Formula & Symmetry & System & Theory & Shortest Ru–Te bond length, q = 0 [Å] & off-center displacement of Ru (charge state 0) [Å] & Shortest Ru–Te bond length, q = -1 [Å] & off-center displacement of Ru (charge state -1) [Å] \\
\hline
BiSbTe3 & P2/m, monoclinic & Ru(Sb), an ordered alloy & r²SCAN+rVV10 & 2.70 & 0.18 & 2.70 & 0.23 \\